DFT results

## OH-terminated α-cristobalite SiO2(101) bearing 4.9 single Si–OH groups per square nanometer, C atom (in C8H17FeN2; bonded to H, N and 2 C; one of 2 alike) of the adsorbed product of the step O-H* + Fe(iPr-amd)2 → O-Fe(iPr-amd)* + HiPr-amd (iPr-amd = N,N'-diisopropylacetamidinato), areal coverage of 0.61 per square nanometer
r2SCAN ΔSCF on r2SCAN+rVV10 geometries results
remark: not checked against measurements; the product may have lower forms; less sure, as electrons probably drifted into a level that the hole pulls down
carbon 1s core-electron binding energy shift (ΔCEBE) from C bonded to 4 H in gaseous CH4: 0.05 eV
final-state contribution to the C 1s core-level shift relative to C bonded to 4 H in gas-phase CH4: -1.87 eV

## bare 4H-SiC(11-20), C atom (bonded to H and 2 C, and to C of the surface) of intact adsorbed aniline, coverage 0.93 per nm²
HSE06 ΔSCF on r2SCAN+rVV10 geometries results
remark: not checked against measurements
core-level C 1s binding-energy shift (relative to C bonded to H and 2 C in gaseous aniline, 1.39 and 1.39 Å from its heavy neighbours): 0.66 eV

## hydroxylated wurtzite ZnO(0001), with 5.6 bridging OH per nm², C atom (in C3H9Sn; bonded to 3 H and Sn; one of 3 alike) of the adsorbed product of the step O-H* + SnMe4 → O-SnMe3* + CH4, coverage 0.92 per nm²
HSE06 ΔSCF on r2SCAN+rVV10 geometries results
remark: not checked against measurements; the slab has an unscreened polarization field; the product may have lower forms
core-level C 1s binding-energy shift (relative to C bonded to 3 H and Sn in gaseous SnMe4): -1.19 eV

## bare monoclinic HfO2(001), C atom (bonded to 3 H and C; 2.1 Å above the adsorbate-free surface's top heavy atom; one of 2 alike) of intact adsorbed AlEt3, coverage 0.95 per nm²
PBEsol ΔSCF on r2SCAN+rVV10 geometries results
remark: not checked against measurements; the surface is metastable, as it has a lower form; at best metastable, as a reacted form is lower
carbon 1s core-electron binding energy shift (ΔCEBE) relative to the C site bonded to 3 H and one C in gaseous Al(C2H5)3: -0.62 eV